Calculated properties

Ir3Co4Rh (P4mm, no. 99), at 3 gigapascals; PBEsol; volume 12.1 Å³ per atom